crystal; functional; remark; result
bcc Na(110)/cubic CoAl(110) interface; r²SCAN+rVV10; -; "work of separation 1.41 J/m²; shortest distance across 2.75 Å; contact potential -2.12 eV"
P63/mmc Re(0001) on R-3m AgScO2(0001); r²SCAN+rVV10; this method failed a lab check: work of separation; work of separation 2.18 J/m²
cubic ZnS(110)/tetragonal Ba₂OTe(001) interface; r²SCAN+rVV10; -; "work of separation 0.354 J/m²; shortest distance across 2.70 Å; interface dipole 1.31 eV"
cubic MgAg(100)/wurtz-stannite Cu₂HgSiS₄(110) interface; r²SCAN+rVV10; this method failed a lab check: work of separation; work of separation 1.13 J/m²
TiAl(101) in contact with polar orthorhombic hafnia-structured ZrO₂(110); r²SCAN+rVV10; this method failed a lab check: a work of adhesion's change between two substrates; "work of separation 1.96 J/m²; work of adhesion (at most twice the metal's surface energy) 1.96 J/m²; contact angle 92.3 degrees"
Ru(0001) in contact with ZnTiO₃(0001); r²SCAN+rVV10; this method failed a lab check: a work of adhesion's change between two substrates; "work of separation 1.40 J/m²; work of adhesion (at most twice the metal's surface energy) 1.40 J/m²; contact angle 125 degrees"
orthorhombic BaSi₂O₅(100)/tetragonal SnO₂(100) interface; r²SCAN+rVV10; -; "work of separation 0.609 J/m²; shortest distance across 2.21 Å; interface dipole -3.39 eV"
CsCl-type SmRh(100)/cubic KBr(100) interface; r²SCAN+rVV10; this method failed a lab check: work of separation; work of separation 0.670 J/m²
bcc Cs(100)/cubic LaS(100) interface; r²SCAN+rVV10; -; "work of separation 0.249 J/m²; shortest distance across 3.48 Å; contact potential 0.0236 eV"
rhombohedral RbNdSe₂(10-14)/tetragonal PbTiO₃(100) interface; r²SCAN+rVV10; -; "work of separation 0.770 J/m²; shortest distance across 2.50 Å; interface dipole 0.226 eV"
orthorhombic PtSi(011)/hexagonal BaAg₅(10-10) interface; r²SCAN+rVV10; -; "work of separation 2.20 J/m²; shortest distance across 2.39 Å; contact potential 2.19 eV"
Fm-3m Pt(100) on Fm-3m VH2(111), fit 4; r²SCAN+rVV10; -; "work of separation 3.43 J/m²; shortest distance across 1.72 Å; contact potential 1.29 eV"